Relaxed structures from a DFT study of SiH2I2 adsorbed on Co/Si-terminated CoSi(100) precovered with 3.2 Me-amd per nm²

They can include metastable forms and reference structures, such as a clean host or a free molecule. Learned potentials proposed many of the starting structures, and made any amorphous part.

A slab (C20Co64H47I2N10Si65), relaxed in rev-vdW-DF2 with the first 64 atoms held:
208
Lattice="12.4992 0 0 0 12.4992 0 0 0 30" pbc="T T F"
Co 0 2.219 6
Co 6.25 2.219 6
Co 3.125 5.344 6
Co 9.374 5.344 6
Co 0 8.469 6
Co 6.25 8.469 6
Co 3.125 11.594 6
Co 9.374 11.594 6
Si 0.983 0 6.055
Si 7.232 0 6.055
Si 4.107 3.125 6.055
Si 10.357 3.125 6.055
Si 0.983 6.25 6.055
Si 7.232 6.25 6.055
Si 4.107 9.374 6.055
Si 10.357 9.374 6.055
Si 4.687 0.58 6.874
Si 10.937 0.58 6.874
Co 2.468 1.562 6.929
Co 8.718 1.562 6.929
Si 1.562 3.704 6.874
Si 7.812 3.704 6.874
Co 5.593 4.687 6.929
Co 11.842 4.687 6.929
Si 4.687 6.829 6.874
Si 10.937 6.829 6.874
Co 2.468 7.812 6.929
Co 8.718 7.812 6.929
Si 1.562 9.954 6.874
Si 7.812 9.954 6.874
Co 5.593 10.937 6.929
Co 11.842 10.937 6.929
Co 4.687 2.468 8.21
Co 10.937 2.468 8.21
Co 1.562 5.593 8.21
Co 7.812 5.593 8.21
Co 4.687 8.718 8.21
Co 10.937 8.718 8.21
Co 1.562 11.842 8.21
Co 7.812 11.842 8.21
Si 0.58 1.562 8.264
Si 6.829 1.562 8.264
Si 3.704 4.687 8.264
Si 9.954 4.687 8.264
Si 0.58 7.812 8.264
Si 6.829 7.812 8.264
Si 3.704 10.937 8.264
Si 9.954 10.937 8.264
Co 5.344 0 9.139
Co 11.594 0 9.139
Si 3.125 0.983 9.084
Si 9.374 0.983 9.084
Co 2.219 3.125 9.139
Co 8.469 3.125 9.139
Si 0 4.107 9.084
Si 6.25 4.107 9.084
Co 5.344 6.25 9.139
Co 11.594 6.25 9.139
Si 3.125 7.232 9.084
Si 9.374 7.232 9.084
Co 2.219 9.374 9.139
Co 8.469 9.374 9.139
Si 0 10.357 9.084
Si 6.25 10.357 9.084
Co 0.019 2.221 10.419
Co 6.272 2.235 10.417
Co 3.145 5.338 10.427
Co 9.391 5.346 10.427
Co 0.008 8.462 10.422
Co 6.26 8.473 10.437
Co 3.144 11.596 10.413
Co 9.392 11.6 10.417
Si 4.112 3.124 10.479
Si 10.362 3.11 10.484
Si 0.981 6.237 10.476
Si 7.243 6.257 10.495
Si 4.117 9.377 10.502
Si 10.354 9.363 10.494
Si 0.983 12.484 10.483
Si 7.237 12.496 10.489
Si 10.957 0.547 11.323
Si 4.696 0.569 11.299
Co 2.476 1.525 11.345
Co 8.738 1.542 11.339
Si 1.608 3.666 11.315
Si 7.853 3.706 11.31
Co 5.593 4.696 11.322
Co 11.845 4.669 11.318
Si 4.711 6.828 11.327
Si 10.956 6.797 11.34
Co 2.478 7.767 11.289
Co 8.737 7.773 11.339
Si 1.557 9.903 11.297
Si 7.801 9.934 11.304
Co 11.85 10.905 11.341
Co 5.606 10.932 11.351
Co 10.961 2.446 12.594
Co 4.705 2.481 12.574
Co 1.593 5.581 12.588
Co 7.868 5.632 12.618
Co 4.741 8.735 12.629
Co 10.969 8.696 12.59
Co 1.595 11.772 12.555
Co 7.86 11.835 12.582
Si 6.862 1.548 12.745
Si 0.601 1.487 12.784
Si 3.694 4.618 12.826
Si 9.951 4.652 12.809
Si 3.75 10.915 12.821
Si 9.989 10.925 12.82
Si 0.565 7.765 12.855
Si 6.837 7.799 12.872
Si 0.097 3.96 13.372
Si 6.345 4.038 13.377
Si 3.176 7.164 13.394
Co 2.239 9.274 13.384
Co 8.445 9.346 13.366
Co 5.388 12.494 13.433
Co 8.473 3.022 13.507
Co 5.309 6.138 13.549
Co 11.653 12.391 13.482
Si 3.161 0.816 13.572
Si 9.44 0.878 13.6
Co 2.22 2.961 13.553
Co 11.613 6.037 13.568
Si 9.529 7.223 13.616
Si 0.064 10.25 13.618
Si 6.341 10.41 13.716
N 5.64 0.355 15.331
H 4.805 2.269 15.278
H 2.157 10.998 15.27
N 2.732 0.504 15.37
N 9.033 0.677 15.409
H 11.358 2.003 15.409
N 8.63 2.943 15.444
H 8.224 8.856 15.399
H 9.584 11.165 15.388
N 11.924 12.49 15.401
N 2.452 2.772 15.512
N 11.418 5.932 15.51
N 9.556 7.267 15.463
N 12.304 10.219 15.462
H 6.521 2.235 15.632
H 8.394 5.009 15.576
H 0.015 8.151 15.559
N 6.034 10.602 15.576
H 0.61 4.753 15.674
H 2.603 4.827 15.708
C 5.574 1.718 15.833
H 6.128 8.579 15.897
H 3.429 8.82 15.904
C 2.74 11.663 15.927
H 3.753 11.244 15.972
C 11.839 1.281 16.081
C 2.605 1.604 16.127
C 8.763 1.799 16.105
C 12.185 11.406 16.11
C 5.868 11.839 16.129
C 9.138 11.891 16.08
C 8.365 4.132 16.232
I 5.367 6.105 16.156
C 10.461 6.556 16.165
H 2.136 6.738 16.205
C 8.769 8.257 16.161
C 0.064 9.018 16.23
H 0.34 1.677 16.305
C 2.682 3.939 16.341
C 12.297 5.095 16.312
H 8.151 11.502 16.36
C 6.056 9.489 16.491
Si 3.327 7.516 16.615
H 7.361 4.091 16.705
H 11.775 4.197 16.701
H 1.064 9.031 16.709
H 9.393 8.957 16.746
H 3.695 3.925 16.774
H 8.018 7.799 16.822
H 5.354 1.788 16.907
H 2.296 11.629 16.927
H 11.261 1.234 17.019
H 9.099 4.266 17.043
H 11.817 8.884 17.03
H 9.773 11.94 16.976
H 5.142 9.441 17.106
H 1.971 4.032 17.181
H 0.236 5.64 17.168
H 6.907 9.518 17.195
C 2.686 1.546 17.635
C 8.619 1.769 17.606
C 12.33 11.419 17.614
C 5.89 11.933 17.638
C 10.359 6.507 17.672
H 7.702 2.291 17.917
H 0.623 10.736 17.948
H 2.883 0.538 18.01
H 5.885 0.465 17.996
H 8.588 0.752 18.005
H 3.493 2.201 17.996
H 9.353 6.766 18.019
H 0.058 12.42 17.995
H 1.757 1.917 18.097
H 9.461 2.298 18.084
H 10.604 5.508 18.05
H 11.07 7.207 18.143
H 11.398 11.078 18.098
H 5.009 11.421 18.06
H 6.773 11.435 18.064
I 3.119 7.894 19.093
